At the LDA on rescaled PBEsol geometries level, the open step along [11-2] on the (111) surface of Pt (No. 225) (unreconstructed, one layer high, from the vicinal (465) surface with terraces 13.8 Å wide) (remark: such dipoles came out smaller than the few measured ones) shows a step dipole per period along the edge (positive values lower the work function) of 0.258 D.
According to RPBE on rescaled PBEsol geometries, the step along [1-12] on the (110) surface of Ir (No. 225) (unreconstructed, one layer high, from the vicinal (7 5 -1) surface with terraces 6.6 Å wide) (remark: rough, as it depends on the slab's thickness; such dipoles came out smaller than the few measured ones) has a step dipole per period along the edge (positive values lower the work function) of -0.038 D.